First-principles data

PtMoS4 (P312); r2SCAN+rVV10; theoretical band gap: 0.95 eV
triclinic ScGaHfO5 (P-1); r2SCAN+rVV10; theoretical band gap: 4.28 eV
rhombohedral Li2Mn5Al3 (R-3m); r²SCAN; theoretical band gap: 0.00 eV
orthorhombic As2Se3 (arsenic selenide) (Pbcn); r²SCAN; theoretical band gap: 1.70 eV [experiment: As2Se3 (amorphous): optical gap 1.76 eV (Tauc plot)]
monoclinic Cs4Cu4MgCoAlF24 (P2/m); r2SCAN+U; theoretical band gap: 1.55 eV
FeSc2AlO6 (P-6m2); HSE; theoretical band gap: 3.21 eV
triclinic Ba2V3(PF6)F18 (P1); GW (G0W0 from r2SCAN); theoretical band gap: 7.28 eV
AgAl2SbSe2 (I-4m2); r2SCAN+rVV10; theoretical band gap: 0.66 eV
ZrSe2S (Pnma); G0W0 with spin-orbit coupling; theoretical band gap: 1.55 eV
SbTeBr (Pnma); HSE; theoretical band gap: 1.47 eV
tetragonal ZrB4 (P4/mbm); r²SCAN; theoretical band gap: 0.00 eV
Ti2WO7 (P1); r2SCAN+rVV10; theoretical band gap: 0.00 eV
orthorhombic SiB2O5 (Pbam); r²SCAN; theoretical band gap: 7.32 eV
triclinic IrZn2Sb (P-1); r2SCAN+rVV10; theoretical band gap: 0.00 eV
monoclinic NbPdS3 (P2/m); r2SCAN+rVV10; theoretical band gap: 0.00 eV
monoclinic La2SiN2S2 (P21/c); r2SCAN+rVV10; theoretical band gap: 0.17 eV